At the r2SCAN+rVV10 level, Ti_4 cluster on the bare buckled-dimer Si(100) surface in its p(2×2) cell (lowest-energy 2D structure, lying flat) (remark: may include a change of the surface itself; an atom lies within the surface; the flat form isn't level) shows a shortest Ti-Ti distance in the cluster of 2.69 angstrom, a closest contact with a surface Si atom of 2.42 angstrom, a net Hirshfeld spin moment of the cluster of 1.4 μ_B and an adhesion energy from a single-point free-cluster reference at the supported geometry (positive if bound) of 15.73 eV.